Simulation summary

HSEsol predicts that a sheet of TiSn2S3Se3 (remark: doubtful) has an ionization energy of 6.7 eV.
DFT-PBE predicts that a sheet of Bi2Br3I3 (+2.4% uniaxial strain in its plane, at right angles to a shortest lattice vector) (remark: doubtful) has an ionization energy of 6.8 eV.
DFT (LDA) predicts that a 2D slab of ZrSnO4 has an ionization energy of 8.3 eV.
DFT-PBE gives a 2D slab of GeSb2S4 (remark: doubtful) an ionization energy of 6.0 eV.